DFT results

formula & space group & system & functional & result \\
\hline
ordered KCl0.8I0.2 & P4/mmm, tetragonal & - & PET-OMAD-S (machine-learned potential) & min. optical phonon freq. at Γ (imag. as negative) 39.12 cm⁻¹ \\
LiInSnO4 & Pmc21, orthorhombic & - & DFT-PBE & calculated direct band gap 1.876 eV \\
Ca3ZnO4 & Pm-3m, cubic & - & DFT-PBE & electron effective mass m* 0.19 m_0 \\
InAlPAs & Pmm2, orthorhombic & uniaxially strained by +2% along [100] & GW (G0W0@PBEsol) & calculated direct band gap 1.839 eV \\